Crystal & Symmetry & System & Theory & Remark & Result \\
\hline
monoclinic Ge2 Si3 Sn1 & #6 & phosphorus replacing silicon (P(Si)) (site 5 of 6), site fraction 1/12 & HSE06 & - & calculated energy separation between the highest filled and lowest empty states 0.000 eV \\
(11-20) rhombohedral Cr1 K1 Se1 Te1 surface & #160 & t_film = 3.9 Å & r2SCAN+rVV10 & doubtful: it includes the strain energy of another functional's geometry & surface energy 0.4 J/m2 \\
(1 1 0) tetragonal Mo5 Ta4 Ti1 surface & #123 & t_film = 9.0 Å & HSE03 & - & DOS within ~0.2 eV of EF 0.751 states/eV per atom \\
tetragonal Al1 Cu2 In1 Ni2 Ti2 & #115 & - & r2SCAN & - & DOS within ~0.4 eV of EF 0.489 states/eV per atom \\
tetragonal Ca1 Co1 P2 Rh1 & #119 & neutral phosphorus-on-rhodium antisite (P(Rh)), 25 atoms/cell & PBEsol & - & DOS within ~0.4 eV of EF 0.574 states/eV per atom; spin polarization around the Fermi energy 1.63 %; net magnetic moment of the simulation cell (spin only) 1.217 μB; maximum site-projected spin moment 0.563 μB \\
tetragonal ytterbium oxybromide & #129 & two-dimensional (2D) nanosheet, 3L & vdW-DF2 & - & cleavage energy Ecl 0.2 J/m2 \\
tetragonal Ag3 Cu2 & #99 & - & HSE06 & doubtful: it includes the strain energy of another functional's geometry & enthalpy of formation 0.0 eV per atom \\
rhombohedral Ga3 O6 Ti1 & #146 & - & optB88-vdW & doubtful: it includes the strain energy of another functional's geometry & enthalpy of formation -2.3 eV per atom \\
LaAl3Ge2 & P63/mmc & neutral H interstitial, 48-atom cell, from the pure elements & HSE06 & doubtful: it includes the strain energy of another functional's geometry & E_form 0.1 eV \\
tetragonal Hg2 Te3 Zn1 & #119 & - & HSE06 & - & calculated smallest valence-to-conduction band gap at the same k-point 0.512 eV \\
monoclinic Ga8 Se5 Te3 & #8 & two-dimensional (2D) nanosheet, 2L & PET-OMAD-S+D3(BJ) (machine-learned potential) & - & cleavage energy Ecl 0.5 J/m2 \\
MgTi2O5 & C2/c & Bi substituting for Ti, 1 in 12 & PBEsol & - & net magnetic moment of the simulation cell (spin only) 1 μB; maximum site-projected spin moment 0.145 μB \\
CuFe2S3 & Pnma & neutral H interstitial, 24-atom cell, from the pure elements & r2SCAN & doubtful: the cells may be in different spin or electronic states, so their differences needn't come from the stated change & E_form -2.2 eV \\
monoclinic Ag2 La3 Sr1 Zn2 & #8 & - & PET-MAD-S 1.6 (machine-learned potential) & doubtful: the cell and its end members may not have kept one structure & ΔE_mix vs. Amm2 Sr2AgZn and Amm2 La2AgZn 4.583 meV per atom \\
rhombohedral Al3 Co2 & #166 & - & PBEsol & without LO-TO splitting & top zone-centre optical mode 366 cm⁻¹ \\
orthorhombic Cl1 S1 Sc1 & #59 & two-dimensional (2D) nanosheet, layer count 1 & r2SCAN+D3(BJ) & - & ionization energy 7.0 eV \\
tetragonal Ge2 Ni2 Sr1 & #139 & - & vdW-DF2 & - & DOS within ~0.2 eV of EF 0.614 states/eV per atom \\
(0 1 0) orthorhombic Au1 Ga1 Se2 surface & #33 & t_film = 8.5 Å & TASK & - & ionization energy 5.8 eV \\
monoclinic As1 Ga4 In3 P6 & #8 & - & GW (G0W0 from HSE06) & - & calculated largest spacing between adjacent energy levels near the Fermi level 1.952 eV; calculated energy separation between the highest filled and lowest empty states 1.952 eV \\
monoclinic Se5 Te1 W3 & #8 & - & r2SCAN+D3(BJ) & - & unit cell dimension a 13.50 Å; b 3.341 Å; lattice parameter c 10.23 Å; mass density 9.213 g/cm3; average distance from each atom to its closest neighbor 2.550 Å; cell angle beta (conventional cell) 122.9 ° \\
monoclinic Cu4 Pd1 & #12 & - & PBEsol & - & DOS within ~0.4 eV of EF 0.327 states/eV per atom \\
tetragonal H1 K1 Rb2 Te1 & #123 & neutral hydrogen vacancy (V(H)), supercell size: 40 atoms, reference: pure elements & PBEsol & - & E_form 1.1 eV \\
orthorhombic Pb4 S2 Se1 Te1 & #65 & - & TASK & - & calculated energy gap 1.2 eV \\
monoclinic Al2 In4 N4 P1 Sb1 & #8 & - & r2SCAN & - & speed of sound (shear waves, polycrystal) 2.949 km s⁻¹; θD from elastic constants 376.8 K \\
monoclinic Ge8 S1 Se2 Te5 & #6 & neutral tellurium-on-selenium antisite (Te(Se)) (3-fold site), supercell size: 32 atoms, reference: pure elements & HSE06 & - & E_form 0.2 eV \\
(11-20) hexagonal B4 Y1 Zr1 surface & #191 & t_film = 4.8 Å & SG4 & - & DOS within ~0.2 eV of EF 0.328 states/eV per atom \\
hexagonal Sb2 Sc6 Zn1 & #189 & neutral antimony vacancy (V(Sb)), supercell size: 27 atoms, reference: pure elements & r2SCAN & - & E_form 4.1 eV \\
trigonal Nb1 S3 Se3 W2 & #156 & neutral sulfur vacancy (V(S)) (site 3 of 3), 36 atoms/cell & r2SCAN+SOC & doubtful: the cells may differ in a second way, such as a distortion that only some of them made, so their differences needn't come from the stated change & DOS within ~0.4 eV of EF 0.277 states/eV per atom \\
hexagonal Ca1 Ga1 Ni2 & #194 & - & LDA & - & DOS within ~0.2 eV of EF 0.627 states/eV per atom \\
monoclinic Ba2 Li2 S5 Zr1 & #12 & - & PBEsol & - & speed of sound (shear waves, polycrystal) 2.574 km s⁻¹; θD from elastic constants 301.5 K \\
trigonal Hg1 Mg1 Te4 Zn2 & #156 & neutral zinc-on-mercury antisite (Zn(Hg)), supercell size: 32 atoms, reference: pure elements & PBEsol & - & E_form -0.6 eV \\
orthorhombic Br1 Cs4 H3 & #47 & - & TASK & - & calculated largest spacing between adjacent energy levels near the Fermi level 4.954 eV; calculated energy separation between the highest filled and lowest empty states 4.954 eV \\